amorphous Ti0.50(Si,Ge)0.50 contact to Si0.5Ge0.5 with Ge replaced by Se at film site 5 (neighbouring atoms 5 Ti and 1 Si, wide sample 2) by PET-MAD (a learned potential, unrelaxed) => segregation energy ΔE_seg vs. bulk -2.55 eV
substitutional In on Si site 3 of plane 2, with 4 Si nearest neighbors, in sample 4 of an amorphous Ti0.33Si0.67 contact to Si by r2SCAN meta-GGA => excess volume introduced by the dopant 8.63 Å^3, residual energy after dopant removal 0.0016 eV, residual volume change after dopant removal (absolute value) 0.076 Å^3
Σ = 3 (112) molybdenum grain boundary decorated with oxygen at both interstitial void 2 and the compressed substitutional site in a cell enlarged 2-fold by r²SCAN (our DFT code, relaxing) => E_seg per defect -1.56 eV, EGB -1.46 J/m2, excess volume Vex 0.694 Å
wide sample 10 of the Si/amorphous Ti0.50Si0.50 junction with Si replaced by Sn at site 10 of the film (coordination shell of 4 Ti and 3 Si) by r²SCAN (VASP, relaxed) => segregation energy ΔE_seg vs. bulk -0.575 eV, change in n-type Schottky barrier height -0.0178 eV, excess volume introduced by the dopant 8.44 Å^3
Σ5(210) grain boundary in Rh with P at interstitial site 1 and C at interstitial site 2 by PET-MAD (a learned potential) => E_seg per defect -0.775 eV, EGB -0.164 J/m2, excess volume Vex 1.33 Å
O/Al(111) system at an applied strain of +7.5% by HSE06 (our DFT code) => ΔE_ads(O, θ = 1/4 ML) -4.22 eV, oxygen adsorption energy for the coverage step from 1/4 to 1/2 ML -4.76 eV, incremental adsorption energy of O from 1/2 to 1 ML coverage -5.35 eV, work function change at 1/4 ML -0.06 eV
Σ9(221) boundary in cobalt with phosphorus segregated to interstitial site 1 by r²SCAN (our DFT code, mesh ang: 32) => E_seg per defect -0.487 eV, EGB 0.888 J/m2
substitutional Ga on Si site 3 (4 Ti and 2 Si neighbors) in layer 1 of the a-Ti0.50Si0.50/Si interface (sample 6) by a tunnelling model on HSE06 with spin–orbit coupling => log₁₀[ρc/(Ω cm²)] -8.33
substitutional P on Si site 1 of plane 3, with 4 Si nearest neighbors, in sample 1 of an amorphous Co0.50Si0.50 contact to Si by PET-MAD (a learned potential, unrelaxed) => segregation energy ΔE_seg vs. bulk -0.16 eV
the insertion of AlH into ClH2Si-I by MP2 (PySCF) => BE of the complex 35.38 kJ/mol, barrier to insertion 6.52 kJ/mol, energy change of the reaction -187.51 kJ/mol
O-covered Tc–W–Tc(0001) surface under a strain of +7.5% by the mean of r²SCAN and BEEF-vdW => ΔE_ads(O, θ = 1/4 ML) -3.97 eV, oxygen adsorption energy for the coverage step from 1/4 to 1/2 ML -3.74 eV, incremental adsorption energy of O from 1/2 to 1 ML coverage -2.67 eV, out-of-plane O vibration frequency at 1/4 monolayer 446 cm^-1, energy of surface–subsurface layer interchange in the presence of chemisorbed O -0.097 eV per atom
Ga migration along Ge–O–Si⁴⁺ (Ge replacing Si³⁺) at the Si(110)/SiO2 interface under -1.2% strain (model A, across bridge 1, Si–O–Si angle 125°) by r²SCAN (VASP, relaxed, spin orbit: False) => net energy change on hopping 1.27 eV, activation energy for migration 1.48 eV
Ru (10-11) GB + 2 O (interstitial, sites 1 and 2) by PET-MAD (a learned potential) => E_seg per defect -1.64 eV, EGB -3.59 J/m2, excess volume Vex 1.17 Å
Ga jump along O-Y-O, with Y replacing Si⁴⁺, at a +4.5%-strained Si(110)/SiO2 interface (model C, around site 2, ∠Si-O-Si = 123° and 140°) by PET-MAD (a learned potential) => net energy change on hopping 0.117 eV, activation energy for migration 0.168 eV
the insertion of Al(CH3) into H3C-SiH2Cl by ωB97M-V (Psi4, def2-TZVPD) => barrier to insertion 110.72 kJ/mol, energy change of the reaction -90.86 kJ/mol, singlet-triplet energy gap ΔEST of the attacker 223.58 kJ/mol
O hopping along O-Si⁴⁺-O in amorphous SiO2, model G (around 60: Si-O-Si 130° and 148°) by PET-MAD (a learned potential) => net energy change on hopping -1.05 eV, activation energy for migration 1.22 eV
O2 on a Cu monolayer on Ni(111) with 1/4 ML of preadsorbed O by the mean of r²SCAN and BEEF-vdW => O2 dissociation activation energy Ea 0.51 eV, adsorption energy of dissociatively adsorbed O2 0.325 eV, work function of the surface before the arrival of O2 6.19 eV
substitutional Sb on Si site 2 (2 Ti and 3 Si neighbors) in layer 2 of the a-Ti0.50Si0.50/Si interface (sample 14) by a tunnelling model on r²SCAN (VASP, relaxed, spin orbit: False) => log₁₀[ρc/(Ω cm²)] -9.30
In for Si in plane 4 (site 1, with 2 Ge and 2 Si as neighbours) at a contact of amorphous Ti0.50(Si,Ge)0.50 on Si0.5Ge0.5, wide sample 7 by r²SCAN (VASP, relaxed) => segregation energy ΔE_seg vs. bulk -0.315 eV, change in n-type Schottky barrier height 0.267 eV, excess volume introduced by the dopant 8.04 Å^3
substitutional B on Si site 1 (1 Ti and 4 Si neighbors) in layer 2 of the a-Ti0.50Si0.50/Si interface (sample 11) by r2SCAN meta-GGA => excess volume introduced by the dopant -15.5 Å^3, residual energy after dopant removal 0.00056 eV, residual volume change after dopant removal (absolute value) 0.096 Å^3
Σ17(410) Cu GB with O_i at site 1 by r2SCAN meta-GGA => E_seg per defect -1.01 eV, EGB 0.366 J/m2, excess volume Vex 0.612 Å, resistance-area product 0.6231 fΩ m²
As impurity with 3 titanium and 7 silicon neighbours in a cavity of the amorphous Ti0.50Si0.50 overlayer contacting the Si substrate (site 2 of wide sample 2) by r²SCAN (VASP, relaxed) => segregation energy ΔE_seg vs. bulk -0.957 eV, change in n-type Schottky barrier height 0.0362 eV, excess volume introduced by the dopant 3.92 Å^3
Mo Σ3(112) grain boundary with S substituted at the loose site by PET-MAD (a learned potential) => E_seg per defect -1.03 eV, excess volume Vex 0.910 Å
As substituting for Ge in the amorphous Ti0.50(Si,Ge)0.50 contact film on Si0.5Ge0.5 (site 17 with 5 Ti, 1 Ge and 3 Si neighbors, wide sample 3) by PET-MAD (a learned potential, unrelaxed) => segregation energy ΔE_seg vs. bulk -0.651 eV
oxygen adsorbed on a single atomic layer of copper on iridium (111) by the mean of r²SCAN and BEEF-vdW => ΔE_ads(O, θ = 1/4 ML) -1.93 eV, oxygen adsorption energy for the coverage step from 1/4 to 1/2 ML -0.84 eV, incremental adsorption energy of O from 1/2 to 1 ML coverage 0.47 eV, work function change at 1/4 ML 0.85 eV, out-of-plane O vibration frequency at 1/4 monolayer 430 cm^-1, energy of surface–subsurface layer interchange in the presence of chemisorbed O 0.17 eV per atom
Al_Ge at the a-Ti0.50(Si,Ge)0.50/Si0.5Ge0.5 contact (plane 5, site 3, 1 Ge + 3 Si neighbours, sample 4) by a tunnelling model on HSE06 with spin–orbit coupling => log₁₀[ρc/(Ω cm²)] -9.37
atom of boron moving across linkage 21 (Si²⁺-O-Si⁴⁺, bond angle of 150 degrees) at the +2.0%-strained model B interface between Si(001) and SiO2 by PET-MAD (a learned potential) => net energy change on hopping 0.562 eV, activation energy for migration 1.05 eV
Ge diffusion hop via O-Sn-O, with Sn on the Si⁴⁺ site, in SiO2/Si(001) interface model A (around site 8, ∠Si-O-Si = 134° and 125°) by PET-MAD (a learned potential) => formation energy with the atom's chemical potential taken in crystalline Si 2.62 eV, activation energy for migration 0.202 eV
W Σ5(310) GB with B inserted into cavity 1 by LDA (CP2K, on a learned potential's structure) => resistance-area product 2.022 fΩ m²
substitutional Se on Si site 1 of plane 1, with 4 Si nearest neighbors, in sample 1 of an amorphous Pt0.50Si0.50 contact to Si by r²SCAN (VASP, relaxed) => segregation energy ΔE_seg vs. bulk -1.37 eV, change in n-type Schottky barrier height -0.472 eV, excess volume introduced by the dopant 4.51 Å^3
silicon migration pathway O–Si(IV)–O at the interface between (001) silicon and SiO2 (model A, around site 18, 144° and 154° Si–O–Si angles) by r²SCAN (CP2K, relaxed) => formation energy with the atom's chemical potential taken in crystalline Si 2.82 eV, activation energy for migration 1.80 eV
form II of the (21-30) grain boundary in Ru by r2SCAN meta-GGA => EGB 1.92 J/m2, excess volume Vex 0.256 Å, resistance-area product 1.057 fΩ m²